| formula | space group | functional | lowest optical phonon at the zone centre (negative if imaginary) [cm⁻¹] |
|---|---|---|---|
| cubic LiNbPtHg | F-43m | LC-ωPBE | 160.2 |